DFT results

CaB12Si [P4/mmm, tetragonal] by SevenNet-l3i5 (machine-learned potential) => volume 10.1 Å³ per atom
bismuth scandium oxide (BiScO3) [R3c, rhombohedral] by PBE => theoretical band gap 3.13 eV
Mg5Fe2Ge5 [Cmcm, orthorhombic] by PBE => largest spin moment on one atom 1.820 μB
Li2RbBiI6 [Fm-3m, cubic] by SevenNet-0 (machine-learned potential) (remark: without LO-TO splitting) => top optical phonon 210 cm⁻¹
HgBa2CoO4 [P4/mmm, tetragonal], uniaxial [100] strain of +0.75% by PBEsol => volume 17.5 Å³ per atom
ordered Mg0.25Cd0.75O [P3m1, trigonal] by PBEsol => density 5.804 g/cm³, mean distance to the nearest neighbour 2.109 Å, lattice constant a 3.507 Å, lattice constant c 11.43 Å, mean distance from the Cd site to its 4 nearest neighbours 2.181 Å
wurtzite gallium monophosphide [P63mc, hexagonal] by MACE-MPA-0 (machine-learned potential) => shear modulus (Hill average) 42.13 GPa, Young's modulus (Hill average) 107.7 GPa, elastic constant C11 134.2 GPa, elastic constant C12 55.73 GPa, elastic constant C13 41.74 GPa, elastic constant C33 186.4 GPa [measured: GaP (F-43m): shear modulus 56.5 GPa, Young's modulus 142 GPa]
ordered Sr0.5Ca0.5SnO3 [Fm-3m, cubic] by LDA => theoretical smallest direct gap 1.394 eV